DFT results

[r2SCAN with semicore states] amorphous ternary oxide containing indium and zinc in a mole ratio of 1 to 2, Zn atom (bonded to 4 O at 1.96 to 2.09 Å), quenched, defect-free, sample ID 1 (remark: such values missed their lab check; a learned potential made the glass): quadrupole coupling C_Q of ⁶⁷Zn = 17.9 MHz